rhombohedral GeBiSbTe4 (R3m), two-dimensional structure, layer number N = 1
functional: rev-vdW-DF2
theoretical band gap: 0.90 eV
experimental value: bulk GeBiSbTe4 (trigonal, R-3m): band gap 0.2 eV

cubic EuB6 (europium hexaboride) (Pm-3m), (110) slab, 11.7 Å slab
functional: GGA-PBEsol
remark: doubtful
density of states within about 0.2 eV of the Fermi level: 0.499 states/eV per atom
spin polarisation near the Fermi level: 66.99 %

HfTiO4 (C2), (100) surface, 7.3 Å film
functional: CHGNet 0.3.0 (machine-learned potential)
surface energy: 0.84 J/m²

InAlAsSb (P3m1), (11-20) surface, 4.3 Å film
functional: GGA-PBEsol
ionization potential: 5.32 eV

hexagonal TaNbN2 (tantalum niobium nitride) (P-6), neutral Ta_Nb center (site 3 of 3), 36-site supercell
functional: rev-vdW-DF2
density of states within about 0.4 eV of the Fermi level: 0.117 states/eV per atom

trigonal AlGa3N2P2 (P3m1), neutral Al_Ga center (site 1 of 3), +2.4% biaxial (0001) strain, 32-atom supercell, elemental reference states
functional: LDA
remark: doubtful: it includes the strain energy of another functional's geometry
formation energy: -1.22 eV

monoclinic In3GaTe4 (indium gallium telluride) (Pm), two-dimensional structure, N = 3 layers
functional: r²SCAN+rVV10
remark: doubtful
electron affinity: 4.25 eV

cubic tin monotelluride, (110) slab, 9.1 Å slab
functional: GGA-PBE
electron affinity: 3.95 eV
experimental value: SnTe (cubic, Fm-3m): electron affinity 4.5 eV (298 K)

BN (boron nitride), two-dimensional structure
functional: HSE
electron affinity: 1.00 eV

monoclinic La3YO6 (lanthanum yttrium oxide) (Cm), N_O center (site 5 of 6), 16.7% N doping
functional: GGA-PBEsol
net spin moment of the cell: 1 μB
largest spin moment on one atom: 0.448 μB

diamond-cubic germanium, (110) slab, H-terminated 14.3 Å slab
functional: r²SCAN
distance between the film's outermost nuclei other than H: 11.95 Å
shortest distance between two atoms other than H: 2.435 Å

orthorhombic RhIr3O8 (rhodium iridium oxide) (Cmmm), neutral V_Ir center (site 2 of 2), 24 atoms per supercell, pure elements as reference
functional: RPBE
remark: doubtful: it includes the strain energy of another functional's geometry
formation energy: 2.56 eV